rev-vdW-DF2 predicts that Cu_3 supported on Si(100)(2×1)-F, two F per dimer (one on each dimer atom) (lowest-energy isomer located, incl. any surface reaction) (remark: the same calculation in r2SCAN+rVV10 missed its lab check; an atom lies within the surface; includes the cost of raising sunken adatoms to the surface; it reacts with the surface, and a lower structure may well be missing) has an Eb/n relative to isolated adatoms (positive = attractive) of 0.57 eV. RPBE gives a 6-atom silver nucleus on clean TiN(111) (Ti-terminated) (lowest-energy structure found, unreacted with the surface) (remark: the same calculation in r2SCAN+rVV10 missed its lab check; a larger cell may hold a lower, longer shape; the program warned about an electronic state; the slab's magnetism may be an artefact) an Eb/n relative to isolated adatoms (positive = attractive) of 0.02 eV and an E_(N−1) + E1 − EN (adsorbed clusters and isolated adatom) of 0.04 eV. r²SCAN+rVV10 gives a 4-atom W cluster on α-cristobalite SiO2(101) with 4.9 Cl per nm² (lowest form found, unreacted with the surface) (remark: this method missed its lab check; may include a change of the surface itself; rests on an intact structure that is metastable against reacting with the surface) an Eb/n relative to isolated adatoms (positive = attractive) of 3.50 eV, an E_(N−1) + E1 − EN (adsorbed clusters and isolated adatom) of 5.92 eV, an E_form per atom (vs. bulk metal) of 4.52 eV, an Eb = (E_slab + n E_atom − E_cluster/slab)/n of 3.83 eV and a ΔE of fission into supported clusters of size 2 and 2 of 6.42 eV.